Calculated properties

formula  symmetry  case  functional  remark  result
hydroxylated (-111) surface of monoclinic HfO2 with 2.3 terminal and 2.3 bridging OH groups per nm²  -  O atom (in C4FeO4; bonded to C, and to Hf of the surface; one of 2 alike) of the adsorbed product of the step Fe(CO)5 → Fe(CO)4* + CO, 0.76 nm⁻² coverage  r2SCAN ΔSCF on r2SCAN+rVV10 geometries  not checked against measurements; the product may have lower forms  O 1s CLS, initial-state component, relative to O bonded to C in Fe(CO)5(g), 5-atom mean -0.14 eV
wurtzite AlN  -  vanadium atom occupying an aluminum lattice site, charge 0, spin 1, about C3v symmetry, nucleus: N with 3 Al at 1.87 to 1.89 Å and 1 V at 1.97 Å, 1.97 Å from the atom with the most spin, mean of 3 alike  HSE  -  atomic p spin population ρp (PAW sphere) -0.004 electrons
C-type Y2O3  -  nickel atom occupying an yttrium lattice site (Ni_Y), 6-fold O-coordinated Y site, mean distance 2.28 Å, total magnetic moment 1 μB for q = -2 and 0 μB for q = -3, metastable configuration for q = -2  r²SCAN  it has rearranged away from the named sites; such barriers missed their lab check, and real ones can be far lower  classical barrier for electron capture at charge state -2 (configuration-coordinate diagram) 0.07 eV; Eb (Marcus), electron capture, q = -2 0.06 eV
amorphous indium gallium zinc oxide with an atomic ratio of In:Ga:Zn = 1:3:6  -  Zn atom (bonded to 4 O; 3.96 Å from the defect) at an O vacancy holding two H (charge 0; as two H on metals; the missing O was bonded to 2 Ga and 1 Zn; nearest metals Ga at 1.8 Å, Ga at 1.9 Å, Zn at 2.5 Å, Ga at 2.6 Å and Zn at 3.2 Å)  LAK on r2SCAN geometries  such values missed their lab check; a learned potential made the glass  ⁶⁷Zn quadrupole coupling constant (C_Q) -35.8 MHz
otherwise H-covered Si(001)-2×1  -  band of the Ge-Si stretch of SiH3 bonded to Ge (mixed with the motion of the slab's own bonds; one mode per cell) at the reacting site after the step SiH3CH3(g) → SiH3* + CH3* (at the two atoms of one dimer (bare Si and bare Ge)), 2.4 nm² cell  r2SCAN+rVV10  not checked against measurements; the product may have lower forms; less sure, as it couples to atoms that were held  IIR per cell (E ⊥ surface) 0.0 km/mol
excess Ni atom in borophosphosilicate glass with B/Si = 3/14 and P/Si = 2/14  -  q = +2, average of the lowest-energy sites of the cells  r²SCAN  this method missed its lab check; the glass is a bond-switching model  d_min(Ni–X), X = any neighbouring atom 1.88 angstrom
non-crystalline Ga2O3  -  Ga atom (bonded to 4 O; 3.05 Å from the defect) at an O vacancy (charge +2; the missing O was bonded to 3 Ga; nearest metals Ga at 2.1 Å, Ga at 2.1 Å, Ga at 2.2 Å, Ga at 3.1 Å and Ga at 3.1 Å)  HSE06 on r2SCAN geometries  such values missed their lab check; a learned potential made the glass  quadrupole interaction constant C_Q of the ⁷¹Ga nucleus -24.0 MHz
product complex of the gas-phase protolysis Ta((CH3)3CN)(N(CH3)2)3 + HCOOH → Ta((CH3)3CN)(N(CH3)2)2(HCOO) + HN(CH3)2  -  spin multiplicity 1  ωB97X-D3(BJ)  -  scissile Ta–N bond distance 2.40 angstrom; Mayer bond order of the reaction's scissile Ta–N bond 0.35; scissile H–O bond distance 2.47 angstrom; Mayer bond order of the reaction's scissile H–O bond 0.00; r(Ta–O) for the bond made in the reaction 2.26 angstrom; Ta-O MBO (bond formed on reaction) 0.78
gas-phase ligand exchange between InF3 and SnCl4 to form InClF2 and SnCl3F  -  -  PBE0-D3(BJ) on a saddle from the learned potential OrbMol-v2  not checked against measurements; DFT didn't confirm this saddle  TS electronic energy relative to the isolated reactants (singlet surface, step 2 of 2) -89.0 kJ/mol
hydroxyl-terminated wurtzite ZnO(0001) with bridging OH at a surface density of 5.6 nm⁻²  -  Cl atom (in AlCl2; bonded to Al) of reacted AlCl3 (split into AlCl2 (on O and Zn) and Cl (on Zn)), 0.92 nm⁻² coverage  r2SCAN ΔSCF on r2SCAN+rVV10 geometries  its lab check passed, but had no case like this; the slab has an unscreened polarization field; the slab's own field lowers the top's lines by roughly 0.2 eV against the substrate's; other products may be lower  Cl 2p3/2 BE (vs. E_vac of the adsorbate-free surface, one-point calibration to experiment) 202.37 eV
amorphous In-Ga-O with In:Ga = 1:2  -  O atom (bonded to 2 In and 2 Ga; 3.65 Å from the defect) at an O vacancy (charge +2; the missing O was bonded to 1 In and 2 Ga; nearest metals Ga at 2.1 Å, In at 2.1 Å, Ga at 2.2 Å, Ga at 2.6 Å and Ga at 3.4 Å)  HSE06 on r2SCAN geometries  such values missed their lab check; a learned potential made the glass; the sign means little, as η is near 1  ¹⁷O C_Q -1.51 MHz
monoclinic ZrO2  P21/c  Mo on Zr's site, charge -1, spin 3/2, about C1 symmetry, nucleus: Mo with 6 O at 2.03 to 2.25 Å, part of the defect and with the most spin  r2SCAN on HSE06 geometries  not checked against measurements  ⁹⁵Mo nuclear quadrupole coupling constant -1.24 MHz
amorphous Ga-Zn-O with Ga:Zn = 1:5  -  O atom (neighbours Zn at 1.95 Å (which has 4 O), Zn at 1.97 Å (4 O), Zn at 1.99 Å (4 O), Zn at 2.01 Å (4 O); 2.16 Å from the defect) at an O vacancy (charge +2; the missing O was bonded to 4 Zn; nearest metals Zn at 2.1 Å, Zn at 2.4 Å, Zn at 2.5 Å, Zn at 2.5 Å and Zn at 3.0 Å), broadening of 1 eV, energy axis shifted so the ZnO peak matches experiment  LAK with a full core hole on r2SCAN geometries  not checked against measurements; a learned potential made the glass  oxygen K-edge photoabsorption cross section at peak 1 of 3 0.97 Mb; peak absorption cross section at the oxygen K edge (2nd peak out of 3) 0.73 Mb; O K-edge absorption cross section at the 3rd of 3 peaks 0.47 Mb
gaseous Sn(NEtMe)2  -  name: bis(ethylmethylamido)tin  binary-encounter-Bethe (BEB) theory on G0W0 levels//ωB97X-D3(BJ)  not checked against measurements  electron-impact total ionization cross section (TICS) at 50 eV 27.0 Å²; electron-impact total ionization cross section (TICS) at 70 eV 28.0 Å²; electron-impact total ionization cross section (TICS) at 100 eV 26.9 Å²; electron-impact total ionization cross section (TICS) at 200 eV 20.9 Å²; electron-impact total ionization cross section (TICS) at 500 eV 12.0 Å²; electron-impact total ionization cross section (TICS) at 1000 eV 7.24 Å²
reaction Ir(acac)(CO)2* → Ir(acac)(CO)* + CO* on Ir(211) precovered with 7.7 CO per nm²  -  1.82 nm² cell, acac: acetylacetonate  rev-vdW-DF2  this method missed its lab check on clean surfaces' barriers; an adsorbed state may be short-lived; it may split as it lands  activation energy from the adsorbed reactant 0.10 eV
hydroxylated α-cristobalite SiO2(101) (single silanols, 4.9 OH/nm²)  -  reaction O-SiH(NMe2)2* + OH → O-SiH(NMe2)(OH)* + NMe2 (ligand's substitution by a radical; following O-H* + SiH(NMe2)3 → O-SiH(NMe2)2* + HNMe2; the grafted Si is bonded to one O of the surface), simulation cell of area 1.63 nm²  rev-vdW-DF2//r2SCAN+rVV10  not checked against measurements; a higher saddle may lie on the way; an electron probably moves, or a bond changes, on adsorption; the surface has already gained unpaired spins  activation energy Ea measured from the adsorbed state 0.25 eV